Simulation summary

* Ti2Sc2GeSi in P4mm, tetragonal: r2SCAN average Bader volume per Sc atom 12.2 Å³, average Bader volume per Ti atom 13.6 Å³, average Bader volume per Ge atom 29.4 Å³, average Bader volume per Si atom 29.4 Å³
* AuTlH2F8 in P-1, triclinic: r2SCAN + spin-orbit coupling Eg (r2SCAN+SOC) 0.62 eV
* Zn4Ni15Hf in P4/mmm, tetragonal: r2SCAN hafnium 5d occupation number per atom 3.3, Hf 5d-band center vs. EF (occupied states) -3.17 eV, nickel 3d occupation number per atom 8.9, Ni 3d-band center vs. EF (occupied states) -1.89 eV, zinc 3d occupation number per atom 10, Zn 3d-band center vs. EF (occupied states) -7.22 eV
* IrRhBaB2 in I-4m2, tetragonal: r2SCAN mean imaginary part of the interband dielectric function from 800 to 2500 nm 16
* NaPtF5 in C2/c: r2SCAN minimum platinum–fluorine bond distance d_min 1.93 Å, minimum sodium–fluorine bond distance d_min 2.21 Å
* Ga4RhRu2La in R-3m, rhombohedral: r2SCAN average Bader charge of La 1.50 e, average Bader charge of Ru -0.81 e, average Bader charge of Rh -0.66 e, average Bader charge of Ga 0.20 e
* Al8Mn4Y in I4/mmm, tetragonal: r2SCAN yttrium 4d occupation number per atom 2.3, Y 4d-band center vs. EF (occupied states) -2.46 eV, manganese 3d occupation number per atom 5.9, Mn 3d-band center vs. EF (occupied states) -2.39 eV, aluminum 3p occupation number per atom 2.3, Al 3p-band center vs. EF (occupied states) -3.63 eV
* AlGaSe3 in Cc, monoclinic: r2SCAN+rVV10 EFG tensor eigenvalue Vzz for Ga -5.18 ×10²¹ V/m², asymmetry parameter η of the Ga EFG tensor 0.28, magnitude of e²qQ/h at the Ga site 21.4 MHz, maximum gallium nuclear quadrupole resonance (NQR) frequency 10.8 MHz, EFG tensor eigenvalue Vzz for Al -1.86 ×10²¹ V/m², asymmetry parameter η of the Al EFG tensor 0.25